Calculated properties

clean Si(001)-(2×1) surface, band of the bend of SiH bonded to C and two Si (the 3rd highest in wavenumber of 3 such; one mode per cell) at the reacting site after the step Si2H6(g) → Si2H5* + H* (at the two atoms of one dimer (bare Si and bare C)), slab model with a cell area of 2.4 nm² by rev-vdW-DF2 (remark: the product may have lower forms) → harmonic wavenumber 589 cm-1